a crystal of WS2 with niobium doping of 10^20.5 per cm³, thermally annealed at 425 °C following 1100 °C growth at anion share 0.85 under hydrogen at 10^−3.5 bar was studied in VASP (PBEsol with hybrid band edges) (remark: hydrogen from H2 or its compound with the anion, whichever gives it the lower chemical potential), where its log10 hole carrier concentration (cm-3) equals 20.50, its acceptor level measured from the valence-band edge equals 0.186 eV and its chemical potential excess over saturation equals -0.0255 eV.